{"compound": "ordered Hf0.75Zr0.25InN2", "space_group": "#107", "method": "HSE06", "remark": "doubtful: it includes the strain energy of another functional's geometry", "ΔH_mix relative to HfInN2 (P4/nmm) and ZrInN2 (P4/nmm) [meV atom⁻¹]": -1.405}